First-principles data

Q: What does r²SCAN+rVV10 give for BaPtAuBi2 (P2_1/m)?
A: The maximum ρλ over the transport axes is 48.2 ×10⁻¹⁶ Ω m².

Task: estimate the r2SCAN result for Sc4Ag (I4/mmm).
Answer: maximum ρλ over the transport axes 24.7 ×10⁻¹⁶ Ω m² and spin polarization of the current -14 %